- TaHg3Se2F6 [No. 12]: DFT-HSE06 calculated direct gap E_g^dir 0.95 eV, bandgap calculated with spin–orbit coupling (SOC) 0.55 eV
- Cr5Ge3C [P63/mcm]: DFT-r2SCAN average Bader charge of Cr 0.83 e, average Bader charge of Ge -0.91 e, average Bader charge of C -1.42 e
- SnBaOTe [No. 62]: r2SCAN+rVV10 electric field gradient V_zz at O 6.66 ×10²¹ V/m², electric field gradient asymmetry η at the oxygen nucleus 0.05, O quadrupolar coupling constant C_Q (absolute value) 4.12 MHz, highest O NQR frequency 1.24 MHz, electric field gradient V_zz at Te -14.6 ×10²¹ V/m², electric field gradient asymmetry η at the tellurium nucleus 0.13
- C4H5O4NS [No. 2]: r2SCAN+rVV10 m_h* at 4° from [10−1] 3.6 mₑ, m_h* at 2° from [1−11] 7.8 mₑ, m_h* at 12° from [110] 13 mₑ
- NiIr2Zn3 intermetallic [No. 65]: DFT-r2SCAN compression modulus 207 GPa
- Ba3Cu2Al9 intermetallic [No. 71]: DFT-r2SCAN elastic tensor component C11 122 GPa, elastic tensor component C12 34.0 GPa, elastic tensor component C13 26.8 GPa, elastic tensor component C22 72.2 GPa, elastic tensor component C23 16.8 GPa, elastic tensor component C33 109 GPa
- HfVSn4 intermetallic [No. 140]: DFT-r2SCAN mean Bader atomic volume of hafnium 17.0 Å³, mean Bader atomic volume of vanadium 13.1 Å³, mean Bader atomic volume of tin 26.4 Å³
- Rb6I5 (rubidium iodide) [No. 12]: r2SCAN+rVV10 electron population outside the atomic regions per formula unit 0.50
- VTlCs2OF5 [No. 107]: r2SCAN+U m_e* 14.00 mₑ
- Ni2SnSe3 [R-3m]: r2SCAN+rVV10 ρλ product along the least favorable axis 20.3 ×10⁻¹⁶ Ω m²
- Fr3Cu2Br7 (francium copper bromide) [No. 139]: r2SCAN+rVV10 calculated bandgap 0.00 eV
- Y3Co2Ag intermetallic [No. 123]: DFT-r2SCAN mean Bader atomic volume of yttrium 16.4 Å³, mean Bader atomic volume of cobalt 24.1 Å³, mean Bader atomic volume of silver 28.4 Å³
- Cs3TcN3 (cesium technetium nitride) [No. 12]: r2SCAN+rVV10 m_e* 0.84 mₑ
- V2Nb4Si3C3 [No. 15]: DFT-r2SCAN nearest-neighbour V–C distance 2.06 Å, nearest-neighbour Nb–C distance 2.19 Å, nearest-neighbour V–Si distance 2.54 Å
- K2ThRe2N6 [C2/m]: r2SCAN shifted to the HSE06 gap index of refraction at 589 nm almost perpendicular to the ab-plane 2.19, index of refraction at 589 nm along a principal axis tilted 9° from a 2.62, index of refraction for b-polarized light (589 nm) 2.67
- Zr5Mn intermetallic [No. 12]: DFT-r2SCAN ρλ product along the least favorable axis 14.7 ×10⁻¹⁶ Ω m², current spin polarization -5 %